Computed values

formula, system, method, remark, result
a-In–Ga–Zn–O with cation ratio In:Ga:Zn = 1:1:2, "defect-free, quenched sample 8", r2SCAN ΔSCF, such values missed their lab check; a learned potential made the glass, Δ(ΔBE) vs. crystalline In2O3 (mean O 1s BE minus mean In 3d BE) 0.12 eV; change in the mean core-level separation Eb(O 1s) − Eb(Ga 2p) compared with the β-Ga2O3 crystal -0.34 eV; Δ(ΔBE) vs. crystalline ZnO (mean O 1s BE minus mean Zn 2p BE) -0.50 eV
a-In2O3, "defect-free, quenched sample 5", HSE06 ΔSCF on r2SCAN geometries, such values missed their lab check; a learned potential made the glass, Δ(ΔBE) vs. crystalline In2O3 (mean O 1s BE minus mean In 3d BE) -0.15 eV
a-In–Ga–Zn–O with cation ratio In:Ga:Zn = 1:3:6, "defect-free, quenched sample 8", r2SCAN ΔSCF, such values missed their lab check; a learned potential made the glass, Δ(ΔBE) vs. crystalline In2O3 (mean O 1s BE minus mean In 3d BE) 0.26 eV; change in the mean core-level separation Eb(O 1s) − Eb(Ga 2p) compared with the β-Ga2O3 crystal -0.22 eV; Δ(ΔBE) vs. crystalline ZnO (mean O 1s BE minus mean Zn 2p BE) -0.32 eV
amorphous In-Zn-O with In:Zn = 1:3, "defect-free, quenched sample 5", r2SCAN ΔSCF, such values missed their lab check; a learned potential made the glass, Δ(ΔBE) vs. crystalline In2O3 (mean O 1s BE minus mean In 3d BE) 0.06 eV; Δ(ΔBE) vs. crystalline ZnO (mean O 1s BE minus mean Zn 2p BE) -0.44 eV